compound & space group & case & theory & volume [Å³ per atom] \\
\hline
Ga7Ti & No. 225 & -1% equibiaxial strain in (001) & PBEsol+SOC & 16.3 \\